DFT results

When Ga_As^× (site 3 of 6) in InGa2As3 in P3m1, No. 156 (36 atoms/cell) is calculated with PBEsol (remark: doubtful: the moment doesn't fit the electron count, so bands are partly filled on this k-mesh), the calculated gap between filled and empty levels is 0.000 eV.
When Sn_In in CuAu-type InGaAs2 (25% Sn-doped) is calculated with rSCAN, the calculated gap between filled and empty levels is 0.000 eV.
We ran PBEsol on In5PAs2Sb2 in Cm, No. 8 and found that its calculated gap between filled and empty levels is 0.000 eV.
We ran r2SCAN+rVV10 on Sb_S (next to 3 Mo) in WMoS2Te2 in P3m1, No. 156 (25% Sb-doped) and found that its calculated gap between filled and empty levels is 0.000 eV.
We ran r2SCAN+rVV10 on Mn substituting for Hg (next to 3 S and 1 Te) in Hg3S2Te in P3m1 (1 in 12) (remark: doubtful: the moment doesn't fit the electron count, so bands are partly filled on this k-mesh) and found that its calculated gap between filled and empty levels is 0.000 eV.
We ran MS2 on V_P^× in boron subphosphide (B6P) in R-3m, No. 166 (28 atoms/cell) and found that its calculated gap between filled and empty levels is 0.395 eV.
We ran PBE on SnSi3 in R3m, No. 160 and found that its calculated gap between filled and empty levels is 0.199 eV.
When S_Sb in In3PAsSb in Cm, No. 8 (16.7% S-doped) is calculated with r2SCAN, the calculated gap between filled and empty levels is 0.000 eV.
We ran HSEsol on Ta2Nb4AsP5 in Imm2, No. 44 and found that its calculated gap between filled and empty levels is 0.000 eV.
We ran PBEsol on Sb_Si (site 3 of 3) in Ge5Si3 in P3m1, No. 156 (16.7% Sb-doped) and found that its calculated gap between filled and empty levels is 0.000 eV.
When Ge11Si in P1 is calculated with AM05, the calculated gap between filled and empty levels is 0.136 eV.
When W_i^× in WMoS4 in P-6m2, No. 187 (24 atoms/cell) is calculated with optB88-vdW, the calculated gap between filled and empty levels is 0.000 eV.
We ran rev-vdW-DF2 on As_Te (site 4 of 4) in SnGeSb4Te8 in R-3m, No. 166 (12.5% As-doped) and found that its calculated gap between filled and empty levels is 0.000 eV.
We ran PBE on P_O in R-phase BFO (1 in every 18 substituted) and found that its calculated gap between filled and empty levels is 0.285 eV.
We ran r2SCAN+SOC on AgCu7PbN3 in Cm (middle pair) and found that its calculated gap between filled and empty levels is 0.000 eV.
We ran PW91 on CdZnO2 in P3m1, No. 156 and found that its calculated gap between filled and empty levels is 0.000 eV.
We ran GFN1-xTB (tight binding) on CGeSi14 in P-42m, No. 111 and found that its calculated gap between filled and empty levels is 0.000 eV.
We ran PBEsol on Sn2GeSi5 in Cmm2, No. 35 and found that its calculated gap between filled and empty levels is 0.156 eV.
When P_S (site 3 of 6) in MoWS3Se in P3m1, No. 156 (16.7% P-doped) is calculated with LDA, the calculated gap between filled and empty levels is 0.000 eV.
When H_i^× in Hg3Zn3SeTe5 in P3m1, No. 156 (36 atoms/cell) is calculated with WC, the calculated gap between filled and empty levels is 0.000 eV.
When P_Ta^× in TaNb3P4 in C2, No. 5 (32 atoms/cell) is calculated with r2SCAN, the calculated gap between filled and empty levels is 0.000 eV.
When Nb_W in WMoO4 in P-6m2, No. 187 (1 in every 4 substituted) is calculated with PBE, the calculated gap between filled and empty levels is 0.000 eV.
When Cs_Ba in BaScGeH in P-6m2, No. 187 (1 in every 8 substituted) is calculated with PBEsol, the calculated gap between filled and empty levels is 0.000 eV.
We ran LDA on V_Te^× (site 5 of 7) in Ge2Sb4SeTe7 in P1, No. 1 (28 atoms/cell) (remark: doubtful) and found that its calculated gap between filled and empty levels is 0.264 eV.
When S_Sb (next to 3 Al and 1 In) in InAlSb2 in R3m, No. 160 (1 in every 14 substituted) is calculated with PBEsol, the calculated gap between filled and empty levels is 0.000 eV.
We ran LDA on CdHg4S5 in I-4m2, No. 119 and found that its calculated gap between filled and empty levels is 0.000 eV.
We ran PBE+D3 on Cd substituting for Cu (site 2 of 2) in Cu3TeS3Cl in Cm (under -1.6% of biaxial strain in the (10-10) plane, 16.7% Cd) and found that its calculated gap between filled and empty levels is 0.000 eV.
When As_S (site 2 of 4) in HfSn3S8 in P2/m, No. 10 (6.25% As-doped) is calculated with PBE+D3(BJ), the calculated gap between filled and empty levels is 0.000 eV.
We ran PBEsol0 on V_W^× (6-fold site) in CuGaW2O8 in P2, No. 3 (24 atoms/cell) and found that its calculated gap between filled and empty levels is 1.894 eV, its net spin moment of the cell is 2 μB and its largest spin moment on one atom is 0.853 μB.
We ran rVV10 on Cl substituting for S (next to 3 Sn) in SnMoS4 in P-6m2 (6.25% Cl) and found that its calculated gap between filled and empty levels is 0.000 eV.
When Sb_Ge in B20 RuGe in P213, No. 198 (1 in every 16 substituted) is calculated with PW91, the calculated gap between filled and empty levels is 0.000 eV.
We ran HSE06@PBE on Pb_i^× in BaPbSSe in R3m, No. 160 (28 atoms/cell) and found that its calculated gap between filled and empty levels is 0.990 eV.